## Ga7AlAs8 [Cmm2], Si substituting for As (site 1 of 4), 1 in 16
HSE06 results
remark: doubtful
substitution energy E_sub: 1.93 eV

## HgZn₅Se₃Te₃ [No. 156], Se-site S (S_Se) (site 2 of 3), site fraction 1/12
r2SCAN results
substitution energy E_sub: -0.05 eV

## Ga₅Al₂Sb₇ [No. 119], Sb-site As (As_Sb) (site 4 of 4), site fraction 1/14
r²SCAN+SOC results
remark: doubtful: it includes the strain energy of another functional's geometry
substitution energy E_sub: -0.25 eV

## Y₄SbAsSe₂ [No. 10], Sb-site Ge (Ge_Sb), site fraction 1/4
PBEsol results
substitution energy E_sub: -0.02 eV

## Ca₆Mg₂O [No. 225], O-site P (P_O), site fraction 1/4
MACE-MPA-0 (machine-learned potential) results
substitution energy E_sub: 3.26 eV

## CuInSiTe₄ [No. 82], In-site Cd (Cd_In), site fraction 1/5
r2SCAN results
substitution energy E_sub: 0.47 eV

## vysotskite (PdS) [P42/m], Li substituting for Pd (site 3 of 3), 1 in 16
PET-OMat-S (machine-learned potential) results
substitution energy E_sub: -0.73 eV

## CuAlTe2 [I-42d], Ge substituting for Te, 1 in 16
PET-MAD-S 1.6 (machine-learned potential) results
substitution energy E_sub: 2.17 eV

## orthorhombic copper germanium selenide [No. 44], Se-site As (As_Se) (next to 3 Cu and 1 Ge), site fraction 1/15
optB88-vdW results
remark: doubtful: it includes the strain energy of another functional's geometry
substitution energy E_sub: 0.77 eV

## WCo4Al [P-3m1], Mn substituting for Co (site 2 of 3), 1 in 24
PBEsol results
remark: doubtful
substitution energy E_sub: -0.29 eV

## SrInB₂O₆ [No. 148], In-site Sn (Sn_In), site fraction 1/4
r2SCAN results
substitution energy E_sub: -2.13 eV

## monoclinic caesium tetraiodocadmate [No. 11], Cd-site Au (Au_Cd), site fraction 1/4
PBEsol results
substitution energy E_sub: 2.27 eV

## Ca₂Rh₃Zn [No. 166], Zn-site Ga (Ga_Zn), site fraction 1/4
PBEsol results
substitution energy E_sub: -0.80 eV

## chalcopyrite-type ZGP, Ge-site Te (Te_Ge), site fraction 1/8
LDA results
remark: doubtful: it includes the strain energy of another functional's geometry
substitution energy E_sub: 2.63 eV

## RbAlPH [P63mc], As substituting for P, 1 in 18
MACE-MPA-0 (machine-learned potential) results
substitution energy E_sub: 0.22 eV

## MoFe₄Pt [No. 216], Mo-site Mn (Mn_Mo), site fraction 1/4
SevenNet-0 (machine-learned potential) results
substitution energy E_sub: 1.17 eV

## SbSeCl, Cl-site Br (Br_Cl) in a sheet, site fraction 1/12
PET-MAD-S 1.6 (machine-learned potential) results
substitution energy E_sub: 0.20 eV

## InGaSb₂ [No. 21], In-site Hg (Hg_In), site fraction 1/8
LAK results
remark: doubtful: it includes the strain energy of another functional's geometry
substitution energy E_sub: 0.59 eV

## NbMoRuC [No. 187], Nb-site Zr (Zr_Nb), site fraction 1/8
PBEsol results
substitution energy E_sub: -0.20 eV

## berndtite (tin(IV) sulfide) [No. 164], Sn-site Mn (Mn_Sn), site fraction 1/9
OFR2 results
remark: doubtful: it includes the strain energy of another functional's geometry
substitution energy E_sub: -0.36 eV

## PtPdNi₆ [No. 123], Pd-site Mn (Mn_Pd), site fraction 1/4
MACE-MPA-0 (machine-learned potential) results
substitution energy E_sub: -0.48 eV

## In₂Al₂N₃Sb [No. 6], N-site O (O_N) (site 3 of 6), site fraction 1/12
r²SCAN+D3(BJ) results
remark: doubtful: it includes the strain energy of another functional's geometry
substitution energy E_sub: -2.54 eV

## NbWMo₂Te₈ [No. 6], Te-site Sb (Sb_Te) (site 7 of 8), site fraction 1/32
r²SCAN+D3(BJ) results
substitution energy E_sub: 0.73 eV

## AgSn₅Sb₄ [No. 69], Sn-site Al (Al_Sn) (next to 1 Ag and 5 Sb), site fraction 1/15
PET-OMAD-S (machine-learned potential) results
substitution energy E_sub: 0.27 eV

## HfCrFeAl [F-43m], Ni substituting for Fe, 1 in 8
PBEsol results
substitution energy E_sub: 0.27 eV

## YbAu₂ [No. 139], Yb-site Y (Y_Yb), site fraction 1/9
PBEsol results
substitution energy E_sub: -0.50 eV

## HgZn₃S₄ [No. 6], S-site P (P_S) (site 3 of 4), site fraction 1/16
r²SCAN+D4 results
substitution energy E_sub: 2.67 eV

## V₂Te [No. 129], Te-site I (I_Te), site fraction 1/8
PET-OMat-S (machine-learned potential) results
remark: doubtful: it includes the strain energy of another functional's geometry
substitution energy E_sub: 0.77 eV

## Cd2SSe [P-1], Br substituting for S (site 1 of 2), 1 in 9
vdW-DF3-opt2 results
remark: doubtful: it includes the strain energy of another functional's geometry
substitution energy E_sub: -0.76 eV

## LaYO₃ (lanthanum yttriate) [No. 187], O-site Cl (Cl_O), site fraction 1/18
r²SCAN+D3(BJ) results
substitution energy E_sub: 3.06 eV

## Be₂SSe [No. 122], S-site Br (Br_S), site fraction 1/8
PET-OMat-S (machine-learned potential) results
substitution energy E_sub: 1.91 eV

## Ba₂RuInO₆ [No. 225], O-site P (P_O), site fraction 1/18
HSE06 results
remark: not the ground state
substitution energy E_sub: 5.97 eV